crystal, system, functional, remark, ⁷¹Ga NMR quadrupolar coupling parameter C_Q [MHz]
low-density a-InGaZnO4 model with ρ = 4.75 g·cm⁻³, "Ga atom (bonded to 4 O at 1.83 to 1.90 Å), quenched, defect-free, sample ID 7", HSE06 on r2SCAN geometries, such values missed their lab check; a learned potential made the glass, -19.0